r2SCAN run on Fe5IrRh4 (space group No. 123) finished: magnetisation μ0M = 1.92 T, spin polarisation P(EF) = -82 %